Computed values

monoclinic hafnium dioxide (space group P2<sub>1</sub>/c), lithium at the hafnium position, μ<sub>tot</sub>(q = +1) = 2 μB, μ<sub>tot</sub>(q = 0) = 1 μB / HISS (remark: the same atoms are lower as another defect; such values missed their lab check) / vertical emission energy for radiative electron capture at charge state +1: 3.71 eV